formula	space group	functional	Wulff-averaged surface energy [J m⁻²]	Wulff area ratio A_{hkl}/A_total for the dominant form [%]	Wulff shape flatness	elongation of the equilibrium crystal shape	particle sphericity from the Wulff construction	formation energy of a 5-nanometer particle [eV/atom]
AlCuTe2	I-42d, #122	DFT (r2SCAN)	0.42	41	1	1.22	0.92	-0.330